We ran HSE06 ΔSCF on r2SCAN+rVV10 geometries on an O atom (bonded to Ru; one of 2 alike) of intact adsorbed RuO4 on Si0.5Ge0.5(100), with OH on each dimer's Si and H on its Ge, on alternate sides of the row (coverage 0.82 per nm²) (remark: its lab check passed, but had no case like this; one random arrangement of the alloy; at best metastable, as a reacted form is lower; a bond of the surface opens; less sure, as electrons probably drifted into a level that the hole pulls down) and found that its binding energy Eb of the oxygen 1s level with respect to the vacuum level of the surface without adsorbates (calibrated to one measured line) is 534.83 eV.